r²SCAN+rVV10 gives Cu$_{2}$CdSiS$_{4}$ in Pmn2$_{1}$, No. 31 a crystallographic density D$_{x}$ of 4.35 g cm⁻³, an energy above the convex hull of competing phases of -16 meV atom⁻¹ and an energy of cohesion of 3.98 eV/atom. In experiments on it, the density is 4.27 g/cm³ (orthorhombic, X-ray density). DFT-r2SCAN gives Cu$_{8}$SnS$_{6}$ in Pmn2$_{1}$, No. 31 (no spin) a crystallographic density D$_{x}$ of 4.88 g cm⁻³ and an energy of cohesion of 3.67 eV/atom.